Simulation summary

| crystal | symmetry | system | theory | remark | result |
|---|---|---|---|---|---|
| Aurivillius-phase strontium bismuth tantalate | Cmc2<sub>1</sub> | Be<sub>Bi</sub> | r2SCAN with HSE06 band edges | the host's gap is unsure; the carriers probably lie mostly on the host's atoms; this method missed its lab check | transition level (3+/-) above E<sub>v</sub> 1.10 eV; transition level (3+/-) below E<sub>c</sub> 2.67 eV |
| zinc oxide | - | S<sub>O</sub>-V<sub>Zn</sub> associate, in its lowest form at each charge | DFT-r2SCAN | not checked against measurements | minimum principal component of the elastic dipole tensor for q = 0 (positive = expansive) -3.4 eV; intermediate eigenvalue of the elastic dipole tensor in charge state 0 (positive for lattice expansion) 4.9 eV; largest eigenvalue of the defect force-dipole tensor at charge 0 (positive when the defect expands the lattice) 7.0 eV |